Calculated properties

Cu2Al2Te3Se (C2), (20-1) surface, ending in Cu over Se and, on the other side, ending in Te over Al | r2SCAN+rVV10 | average surface energy of the two slab faces: 0.58 J/m^2 | average tensile surface stress (τ11 + τ22)/2: -0.1 N/m
α-SnO, oxygen-site nitrogen adjacent to an oxygen monovacancy | DFT (r2SCAN) | E_bind (positive = bound) for (N_O–V_O)^+1 formed from N_O^-1 + V_O^+2: 0.64 eV | E_bind (positive = bound) for (N_O–V_O)^-1 formed from N_O^-1 + V_O^0: 0.15 eV
MgCd2Se2S(310) (#36), top layer CdSe, then MgCdSeS, from the bulk band edges | r2SCAN+rVV10 | ionization energy: 6.4 eV
ferroelectric orthorhombic HfO2, hafnium-site silicon adjacent to a hafnium monovacancy | hybrid DFT (HSE06) (remark: the host may rearrange around Si_Hf–v_Hf(0); v_Hf(0) can rearrange into a lower defect; the host may rearrange around v_Hf(0); v_Hf can rearrange into a lower defect) | E_bind (positive = bound) for (Si_Hf–V_Hf)^0 formed from Si_Hf^0 + V_Hf^0: 1.28 eV
ordered Sb2Se1.5S1.5 (#26), antimony-site tin, at (0.5, 0.42, 0.94) on the 2b Wyckoff position | r2SCAN+rVV10 with HSE06 band edges (remark: further charges may be stable) | E(+1/−1) - E_VBM: 0.50 eV | E_CBM - E(+1/−1): 0.99 eV
Ag6CrSiO8(112) (#141), top layer Ag, then AgO2 | DFT (r2SCAN) | γ_surf: 0.5 J/m^2
BN (F-43m), Li migration by the interstitial mechanism, zinc-blende, charge +1 | hybrid DFT (HSE06) | three-dimensional migration energy: 1.78 eV
ordered Mg0.75Cd0.25Te(114) (#115), top layer Mg3CdTe4, then Mg3CdTe4, from the bulk band edges | hybrid DFT (HSE06) | electron affinity: 3.4 eV